Crystal	Symmetry	System	Theory	Lattice parameter a [angstrom]	Lattice parameter b [angstrom]	c-axis length [angstrom]	Density ρ [g cm⁻³]	Average nearest-neighbor distance [angstrom]	Shortest S–neighbor distance in the first coordination shell [angstrom]
ScHSSe	Cmc21	+1% biaxial strain in the (010) plane	r2SCAN+D3(BJ)	3.852	17.65	5.125	2.993	2.017	2.563